DFT results

When Sr2Zr2Sb2OF2 (I4/mmm) is calculated with SevenNet-0 (machine-learned potential), the C44 is 28.99 GPa, the Poisson's ratio (Hill) is 0.314, the v_L (polycrystal) is 4.544 km/s, the shear sound speed (polycrystalline) is 2.367 km/s and the Debye temperature (elastic) is 284.7 K. We ran MACE-MPA-0 (machine-learned potential) on rhombohedral Co-Pt-Cu compound CoPtCu₁₂ (R-3, #148) (remark: not the ground state) and found that its C44 is 44.08 GPa, its Γ-point frequency of the computational cell's topmost phonon branch is 234.7 cm⁻¹, its excess enthalpy over a mechanical mixture of R-3 PtCu₆ and R-3 CoCu₆ is 3.242 meV/atom, its Poisson's ratio (Hill) is 0.340, its v_L (polycrystal) is 4.610 km/s and its shear sound speed (polycrystalline) is 2.270 km/s. We ran PET-MAD-S 1.6+D3(BJ) (machine-learned potential) on rhombohedral ordered ZnTe₀.₇₅Se₀.₂₅ (R-3m, #166) and found that its C44 is 9.36 GPa, its Γ-point frequency of the computational cell's topmost phonon branch is 210.0 cm⁻¹, its excess enthalpy over a mechanical mixture of R-3m ZnTe and R-3m ZnSe is 7.786 meV/atom and its Poisson's ratio (Hill) is 0.254. When rhombohedral GaAl₄P₂As₃ (R3m, #160) is calculated with PET-OMAD-S (machine-learned potential), the C44 is 33.45 GPa, the Poisson's ratio (Hill) is 0.275, the estimated Vickers hardness (empirical correlation) is 5.794 GPa, the v_L (polycrystal) is 5.920 km/s, the shear sound speed (polycrystalline) is 3.297 km/s and the Debye temperature (elastic) is 391.0 K. When antiperovskite Fe₃NiN is calculated with r2SCAN, the C44 is 41.78 GPa, the largest local spin magnetic moment μ_spin is 2.759 Bohr magnetons, the Poisson's ratio (Hill) is 0.379, the v_L (polycrystal) is 6.106 km/s, the shear sound speed (polycrystalline) is 2.696 km/s and the Debye temperature (elastic) is 410.3 K. When Rb2GeF6 (P-3m1) is calculated with PBEsol, the C44 is 9.75 GPa, the Poisson's ratio (Hill) is 0.296, the v_L (polycrystal) is 3.224 km/s, the shear sound speed (polycrystalline) is 1.736 km/s and the Debye temperature (elastic) is 230.7 K. When rhombohedral titanium tungsten molybdenum carbide Ti₂WMoC₄ (R3m, #160) is calculated with PET-OMat-S (machine-learned potential), the C44 is 166.3 GPa, the Poisson's ratio (Hill) is 0.266, the v_L (polycrystal) is 7.753 km/s, the shear sound speed (polycrystalline) is 4.380 km/s and the Debye temperature (elastic) is 666.2 K. We ran SevenNet-0 (machine-learned potential) on tetragonal Mg-Sc-Rh compound Mg₄ScRh₅ (P4/mmm, #123) and found that its C44 is 60.64 GPa, its Poisson's ratio (Hill) is 0.329, its v_L (polycrystal) is 5.159 km/s, its shear sound speed (polycrystalline) is 2.603 km/s and its Debye temperature (elastic) is 347.2 K. We ran PET-OMat-S (machine-learned potential) on tetragonal magnesium tin antimonide Mg₄SnSb (P4/mmm, #123) and found that its C44 is 1.82 GPa, its Poisson's ratio (Hill) is 0.467, its v_L (polycrystal) is 3.439 km/s, its shear sound speed (polycrystalline) is 0.862 km/s and its Debye temperature (elastic) is 97.51 K. When BaSrMn2F12 (R-3m) is calculated with SevenNet-l3i5 (machine-learned potential), the C44 is 17.59 GPa, the Γ-point frequency of the computational cell's topmost phonon branch is 579.3 cm⁻¹, the Poisson's ratio (Hill) is 0.358, the v_L (polycrystal) is 4.175 km/s, the shear sound speed (polycrystalline) is 1.962 km/s and the Debye temperature (elastic) is 273.2 K. When tetragonal GaAl₂AsSb₂ (I-4m2, #119) is calculated with PET-OMAD-S+D3(BJ) (machine-learned potential), the C44 is 40.14 GPa, the Poisson's ratio (Hill) is 0.283, the estimated Vickers hardness (empirical correlation) is 4.556 GPa, the v_L (polycrystal) is 4.594 km/s, the shear sound speed (polycrystalline) is 2.526 km/s and the Debye temperature (elastic) is 283.4 K. When hexagonal lithium beryllium arsenide LiBeAs (P6₃mc, #186) is calculated with MACE-MPA-0 (machine-learned potential), the C44 is 50.59 GPa, the Poisson's ratio (Hill) is 0.260, the v_L (polycrystal) is 6.178 km/s, the shear sound speed (polycrystalline) is 3.521 km/s and the Debye temperature (elastic) is 484.9 K. We ran SevenNet-0 (machine-learned potential) on HfZrSiGeO8 (I-4m2) and found that its C44 is 75.28 GPa, its Γ-point frequency of the computational cell's topmost phonon branch is 922.7 cm⁻¹, its excess enthalpy over a mechanical mixture of I-4m2 Hf₂SiGeO₈ and I-4m2 Zr₂SiGeO₈ is 1.813 meV/atom, its Poisson's ratio (Hill) is 0.313, its v_L (polycrystal) is 7.235 km/s and its shear sound speed (polycrystalline) is 3.776 km/s. We ran PBEsol on Fr2PdH6 (Fm-3m) and found that its C44 is 5.07 GPa, its Poisson's ratio (Hill) is 0.327, its v_L (polycrystal) is 1.986 km/s, its shear sound speed (polycrystalline) is 1.007 km/s and its Debye temperature (elastic) is 122.9 K. We ran PBEsol on cubic Ti-Ta-Nb-Ir compound TiTaNbIr (F-43m, #216) and found that its C44 is 86.78 GPa, its Poisson's ratio (Hill) is 0.316, its v_L (polycrystal) is 5.134 km/s, its shear sound speed (polycrystalline) is 2.664 km/s and its Debye temperature (elastic) is 353.6 K. We ran PET-MAD-S 1.6 (machine-learned potential) on hexagonal B₄As₃P (P6₃mc, #186) and found that its C44 is 107.3 GPa, its Γ-point frequency of the computational cell's topmost phonon branch is 759.9 cm⁻¹, its excess enthalpy over a mechanical mixture of P63mc BP and P63mc BAs is 11.42 meV/atom, its Poisson's ratio (Hill) is 0.148, its estimated Vickers hardness (empirical correlation) is 19.36 GPa and its v_L (polycrystal) is 8.116 km/s. We ran r2SCAN on AuBe5-type HfNi₅ and found that its C44 is 110.0 GPa, its largest local spin magnetic moment μ_spin is 0.614 Bohr magnetons, its Poisson's ratio (Hill) is 0.287, its v_L (polycrystal) is 5.609 km/s, its shear sound speed (polycrystalline) is 3.067 km/s and its Debye temperature (elastic) is 443.7 K. When tetragonal strontium silver zinc silicide SrAgZnSi₂ (I-4m2, #119) is calculated with MACE-MPA-0 (machine-learned potential), the C44 is 44.20 GPa, the Poisson's ratio (Hill) is 0.252, the v_L (polycrystal) is 4.612 km/s, the shear sound speed (polycrystalline) is 2.657 km/s and the Debye temperature (elastic) is 323.3 K. We ran MACE-MPA-0 (machine-learned potential) on Mg4Pd5Bi (P4/mmm) and found that its C44 is 38.30 GPa and its Poisson's ratio (Hill) is 0.358. When tetragonal rubidium mercury tin iodide Rb₂Hg₂SnI₄ (I4/mmm, #139) is calculated with PBEsol, the C44 is 4.91 GPa, the Poisson's ratio (Hill) is 0.308, the v_L (polycrystal) is 2.118 km/s, the shear sound speed (polycrystalline) is 1.117 km/s and the Debye temperature (elastic) is 110.3 K. When tetragonal ordered GaP₀.₂As₀.₈ (I-4m2, #119) is calculated with SevenNet-l3i5 (machine-learned potential), the C44 is 39.91 GPa, the Poisson's ratio (Hill) is 0.285, the estimated Vickers hardness (empirical correlation) is 4.805 GPa, the v_L (polycrystal) is 4.657 km/s, the shear sound speed (polycrystalline) is 2.552 km/s and the Debye temperature (elastic) is 297.5 K. When NbAuSe2 (P63/mmc) is calculated with PET-OMAD-S (machine-learned potential), the C44 is 16.53 GPa, the Poisson's ratio (Hill) is 0.346, the v_L (polycrystal) is 3.838 km/s, the shear sound speed (polycrystalline) is 1.861 km/s and the Debye temperature (elastic) is 227.3 K. We ran r2SCAN+D3(BJ) on Hf2STe3 (P-3m1) and found that its C44 is 10.02 GPa and its Poisson's ratio (Hill) is 0.215. When tetragonal Mg-Zr-Zn compound MgZrZn₂ (P4/mmm, #123) is calculated with MACE-MPA-0 (machine-learned potential), the C44 is 62.00 GPa, the Poisson's ratio (Hill) is 0.258, the v_L (polycrystal) is 4.506 km/s, the shear sound speed (polycrystalline) is 2.572 km/s and the Debye temperature (elastic) is 325.9 K. When orthorhombic Pd-Cu compound Pd₄Cu (Fmmm, #69) is calculated with MACE-MPA-0 (machine-learned potential), the C44 is 79.12 GPa, the Poisson's ratio (Hill) is 0.344, the v_L (polycrystal) is 4.326 km/s, the shear sound speed (polycrystalline) is 2.112 km/s and the Debye temperature (elastic) is 287.3 K. We ran EAM (force field) on rhombohedral Pd-Ni-Cu compound PdNiCu₂ (R-3m, #166) and found that its C44 is 35.74 GPa, its Poisson's ratio (Hill) is 0.360, its v_L (polycrystal) is 4.443 km/s, its shear sound speed (polycrystalline) is 2.077 km/s and its Debye temperature (elastic) is 299.3 K. We ran PET-OMat-S (machine-learned potential) on tetragonal Rh-Ni-Cu compound RhNi₄Cu₄ (I4/mmm, #139) and found that its C44 is 106.2 GPa, its Poisson's ratio (Hill) is 0.325, its v_L (polycrystal) is 5.329 km/s, its shear sound speed (polycrystalline) is 2.714 km/s and its Debye temperature (elastic) is 400.0 K. When hexagonal Sc₂SbTe (P6₃/mmc, #194) is calculated with PET-OMat-S (machine-learned potential), the C44 is 52.99 GPa, the Poisson's ratio (Hill) is 0.265, the v_L (polycrystal) is 4.493 km/s, the shear sound speed (polycrystalline) is 2.542 km/s and the Debye temperature (elastic) is 285.3 K. We ran PET-OMat-S (machine-learned potential) on rhombohedral Au-In-Sn compound Au₃In₃Sn (R-3, #148) and found that its C44 is 7.32 GPa, its Poisson's ratio (Hill) is 0.441, its v_L (polycrystal) is 2.495 km/s, its shear sound speed (polycrystalline) is 0.810 km/s and its Debye temperature (elastic) is 93.12 K. When ZnIn2SnSb4 (I-42m) is calculated with PBEsol, the C44 is 27.91 GPa, the Poisson's ratio (Hill) is 0.293, the v_L (polycrystal) is 3.592 km/s, the shear sound speed (polycrystalline) is 1.944 km/s and the Debye temperature (elastic) is 201.6 K. We ran EAM (force field) on CoPdNi5 (R3m) and found that its C44 is 57.73 GPa, its Poisson's ratio (Hill) is 0.324, its v_L (polycrystal) is 5.261 km/s, its shear sound speed (polycrystalline) is 2.685 km/s and its Debye temperature (elastic) is 395.3 K. When trigonal titanium platinum selenide Ti₂PtSe₆ (P-31m, #162) is calculated with vdW-DF2, the C44 is 4.63 GPa, the Γ-point frequency of the computational cell's topmost phonon branch is 227.8 cm⁻¹ and the Poisson's ratio (Hill) is 0.305.